Computed values

Ca2Cu2ZnSi3 (Amm2) by the learned potential PET-MAD (at r²SCAN's structures) → energy of formation ΔE$_f$ from a machine-learned interatomic potential -0.444 eV atom⁻¹, E − E(mixture or other trial) by ML potential 24 meV/atom, ML-potential pressure P at the DFT lattice parameters -0.3 GPa